Calculated properties

| formula | space group | method | result |
|---|---|---|---|
| monoclinic Y4Te3Se2S2 | C2/m | r2SCAN+rVV10 shifted to the HSE06 gap | nb(589 nm) 2.91; refractive index at 589 nm in a direction 51° from the a axis 2.99; index of refraction at 589 nm for light polarized 36° from the c-axis 3.67 |
| tetragonal K2CuP2O7 | P-421m | r2SCAN shifted to the HSE06 gap | refractive index perpendicular to the c axis at 589 nm 1.62; c-axis refractive index at 589 nm 1.54 |
| rhombohedral KPt2Se3 | R-3m | r2SCAN+rVV10 shifted to the HSE06 gap | refractive index perpendicular to the c axis at 589 nm 4.41; c-axis refractive index at 589 nm 2.64 |
| triclinic C11H9NO2Se | P-1 | r2SCAN+rVV10 shifted to the HSE06 gap | index of refraction at 589 nm for light polarized 50° from the c-axis 1.75; real part of the refractive index at 589 nm with the electric field 35° off the b axis 1.83; refractive index at 589 nm in a direction 25° from the a axis 1.96 |
| monoclinic MnF5 | P21 | r2SCAN+U+rVV10 shifted to the HSE06 gap | refractive index at 589 nm in a direction 12° from the a axis 2.12; index of refraction at 589 nm for light polarized 18° from the c-axis 2.25; nb(589 nm) 2.64 |
| monoclinic AgPu2O8 | C2/m | r2SCAN shifted to the HSE06 gap | index of refraction at 589 nm for light polarized 57° from the c-axis 1.68; nb(589 nm) 3.04; refractive index at 589 nm in a direction 13° from the a axis 2.97 |
| triclinic ZnSnF4 | P-1 | r2SCAN shifted to the HSE06 gap | index of refraction at 589 nm for light polarized 46° from the c-axis 1.77; refractive index at 589 nm in a direction 27° from the a axis 1.79; real part of the refractive index at 589 nm with the electric field 8° off the b axis 1.86 |
| Co3CrO8 | Cc | r2SCAN+U shifted to the HSE06 gap | nb(589 nm) 2.69; refractive index at 589 nm in a direction 5° from the a axis 2.80; RI at 589 nm (close to the ab-plane normal) 3.33 |
| orthorhombic Cs2TiO(P2O7) | Pnma | r2SCAN shifted to the HSE06 gap | index of refraction for a-polarized light (589 nm) 1.67; nb(589 nm) 1.59; c-axis refractive index at 589 nm 1.62 |
| rhombohedral LaCrF6 | R-3m | r2SCAN+U shifted to the HSE06 gap | refractive index perpendicular to the c axis at 589 nm 1.62; c-axis refractive index at 589 nm 1.66 |
| monoclinic LuBiO3 | C2/c | r2SCAN shifted to the HSE06 gap | nb(589 nm) 2.17; index of refraction at 589 nm for light polarized 20° from the c-axis 2.22; refractive index at 589 nm in a direction 38° from the a axis 2.23 |
| orthorhombic C8H6BrNS | P212121 | r2SCAN+rVV10 shifted to the HSE06 gap | index of refraction for a-polarized light (589 nm) 2.43; nb(589 nm) 1.93; c-axis refractive index at 589 nm 1.99 |
| tetragonal NaAgPbF6 | P42nm | r2SCAN shifted to the HSE06 gap | refractive index perpendicular to the c axis at 589 nm 1.87; c-axis refractive index at 589 nm 1.74 |
| triclinic C30H28S2 | P-1 | r2SCAN+rVV10 shifted to the HSE06 gap | index of refraction at 589 nm for light polarized 11° from the c-axis 1.65; refractive index at 589 nm in a direction 13° from the a axis 1.87; real part of the refractive index at 589 nm with the electric field 30° off the b axis 2.34 |
| trigonal BiMgRuO6 | P-31c | r2SCAN shifted to the HSE06 gap | refractive index perpendicular to the c axis at 589 nm 4.20; c-axis refractive index at 589 nm 2.78 |
| tetragonal Sr5As2OS | P4/mmm | r2SCAN+rVV10 shifted to the HSE06 gap | refractive index perpendicular to the c axis at 589 nm 2.80; c-axis refractive index at 589 nm 2.74 |